When B20 CoSi (on the lattice of CoGe) is calculated with MACE-MPA-0 (machine-learned potential), the lowest zone-centre optic mode frequency (negative when imaginary) is 91.75 1/cm.